{"compound": "Y3AlO", "space_group": "Pm-3m", "method": "optB86b-vdW", "N(E) within ~0.2 eV of EF [states/eV per atom]": 0.575}
{"compound": "Al2GaZn2", "space_group": "P2/m", "system": "same cell size and shape as Mg2GaAl2", "method": "vdW-DF-cx", "N(E) within ~0.2 eV of EF [states/eV per atom]": 0.401}